Simulation summary

With PBE+D3(BJ), we obtain for the (001) face of sylvite (potassium chloride) (12.5 Å slab) a CBM depth below vacuum of 1.2 eV. Measurements on KCl (Fm-3m) find an electron affinity of 0.4 eV.